We ran r2SCAN+rVV10 on the reaction Si-O + H2S → Si-SH + H-O of one molecule with one Si-O bond in porous organosilicate glass (SiCOH) with two methyl groups to three Si (modelled as Si27C18O45H54) (at one 1.62 Å bond picked as typical, with the attacked Si bonded to 3 O and 1 C, and the leaving O to 2 Si at an angle of 141° to the bond, at the transition state) (remark: the glass is a bond-switching model) and found that its interatomic distance from the attacked Si center to the leaving-group O is 1.91 angstrom, its Si–S_mol distance at the attacked Si is 2.44 angstrom, its distance between the S of the molecule and the transferred H is 1.93 angstrom and its distance between the leaving-group oxygen and the transferring hydrogen is 1.02 angstrom.
We ran PBEsol on HSE06 geometries on the B_Ga–V_Ga pair in gallium arsenide GaAs (-2 charge state, S = 1/2, symmetry close to Cs) and found that its total net spin on arsenic atoms is 0.83 electrons, its total net spin on boron atoms is 0.01 electrons and its total net spin on gallium atoms is 0.15 electrons.